Computed values

Compound  Symmetry  System  Method  Remark  Result
gas-phase ion-pair formation e⁻ + SnMe(OH) → Sn(OH)⁺ + CH3⁻ + e⁻  -  -  CCSD(T)//ωB97X-D3(BJ)  not checked against measurements  minimum energy thermochemically required for the reaction at 0 K 9.13 eV
step-and-terrace 4H-SiC(000-1) surface, H-covered, with a step height of one bilayer  -  reaction CH3(g) + H* → CH4(g) (abstraction by a radical) at a surface Si atom at a step's edge, 2.62 nm² surface cell  HSE06-D3(BJ)//r2SCAN+rVV10  r2SCAN+rVV10 missed its lab check on barriers  activation energy from the adsorbed state 0.17 eV; apparent barrier referenced to separated reactants 0.01 eV; reverse activation barrier measured from the adsorbed final state 1.02 eV; overall activation energy, largest rise from any state to a later one, with desorption included 0.19 eV
Ti-O bond breaking by aqueous HF/H3O⁺ etchant in the Ti(OH)3-OSi(OH)3 cluster model of Ti silicate  -  via initial addition of the incoming ligand to the metal, 1 M etchant as a preformed complex, 3 added explicit waters  PBE0-D3(BJ)/SMD//B3LYP-D4  this method missed its lab check; in ωB97M-V/SMD it lies below a neighboring minimum, so is no barrier from that side; includes the metal's uptake of water; the metal may hold too few waters; forms with a further bridge, which can be much lower, were left out  Gibbs energy of activation for TS1 measured from the separated reactants (Ti-F formation and H transfer, 25 °C) -1.1 kJ mol⁻¹
orthorhombic Sn4Pd  Ccce  at the r2SCAN equilibrium geometry, lattice constants ordered c < a < b  r2SCAN + Boltzmann transport with a constant mean free path  not checked against measurements  orbital magnetoresistance with the field perpendicular to the current (three-axis average, field × mean free path = 100 T nm) 6.1 %; orbital magnetoresistance with the field perpendicular to the current (three-axis average, field × mean free path = 1000 T nm) 140 %; longitudinal orbital magnetoresistance Δρ/ρ at Bℓ = 100 T nm, averaged over three axes 2.4 %; longitudinal orbital magnetoresistance Δρ/ρ at Bℓ = 1000 T nm, averaged over three axes 31 %
the reaction CH3CCH* → CH3CC* + H* on Mo(110)  -  -  harmonic transition-state theory on r2SCAN+rVV10//rev-vdW-DF2  the same calculation in rev-vdW-DF2 missed its lab check on barriers  log10 k_fwd (s⁻¹) at 200 °C 2.9; log10 k_fwd (s⁻¹) at 300 °C 4.8; log10 k_fwd (s⁻¹) at 400 °C 6.1; log10 of the backward rate constant in site⁻¹ s⁻¹ at 300 °C and unit coverages 3.0; log10 γ at 300 °C, γ = reaction probability per gas-surface collision 0.0
unsaturated Si bond with three Si back-bonds near the SiO2/Si0.75Ge0.25(001) interface, Si0.75Ge0.25 being strained to Si  -  0.8 Å into the Si0.75Ge0.25 from interface 2, total charge 0, reaction: Si• + H2O → Si-OH + H  r2SCAN+rVV10  one path at one site in one model; the bonds that change differ from those named; the released atom ends up bonded, not free; not checked against measurements  reverse energy barrier 0.93 eV
gaseous PHF2  -  name: difluorophosphine  ωB97M-V//ωB97X-D3(BJ)  not checked against measurements  ionization energy (adiabatic) 10.36 eV
Si0.5Ge0.5(100) 2×1 with a single H bonded to each dimer atom  -  etch step (*Si)2(*SiH)GeF + HF(g) + H2O(g) → (*Si)(*SiH)GeF2 + *SiH + H2O(g) (HF breaking the Ge-Si back bond, with H2O as the proton's relay), bonded neighbors of one Ge in the initial state: F (1.76 Å), Si (2.40 Å), Si (2.41 Å), Si (2.45 Å), lateral cell area 1.22 nm²  rev-vdW-DF2//r2SCAN+rVV10  not checked against measurements; one random arrangement of the alloy; other bonds change too  energy of the separated products relative to the separated reactants -0.06 eV; reaction energy before product desorption, relative to the separated reactants -0.38 eV; product desorption energy 0.32 eV
single gallium adatom on suspended monolayer InSe without defects  -  at the relaxed adatom position  r2SCAN+rVV10  the spin state depends on the k-mesh  site-projected moment of Ga (Hirshfeld scheme) 0.03 μB; net spin moment 1 μB
monoclinic HfO2  -  Ni at an interstitial site, charge +1, spin 1/2, about Ci symmetry, nucleus: Hf with 7 O at 2.04 to 2.25 Å, 3.78 Å from the atom with the most spin, mean of 2 alike  HSE06  -  integrated spin magnetization in the atom's Voronoi volume 0.002 electrons; d contribution to the site's PAW-sphere spin magnetisation 0.002 electrons
the gas-phase dissociative ionization e⁻ + TiCpMe → TiCp + CH3⁺ + 2 e⁻  -  -  r2SCAN-D4//ωB97X-D3(BJ)  not checked against measurements; a ground state's spin is unsure  minimum energy thermochemically required for the reaction at 0 K 12.96 eV
amorphous WO3 with 4.1 OH per nm² (a model of tungsten's native oxide)  -  reaction MoCl5 → MoCl4* + Cl*, 1.46 nm² cell  r2SCAN+rVV10  one patch of a glass that a learned potential made; the saddle may be that of another motion  Bader net atomic charge of the reacting W at the saddle point 3.01 e; Bader net atomic charge of the reacting O at the saddle point -1.02 e; Bader net atomic charge of the reacting Mo at the saddle point 2.22 e; Bader net atomic charge of the reacting Cl at the saddle point -0.53 e